ordered In0.25Al0.75As (No. 215), Na at the In position, an ordered alloy; hybrid DFT (HSE06) (remark: not converged with the cell's size); luminescence band width at 300 K for capture of an electron by the defect with charge -1 0.34 eV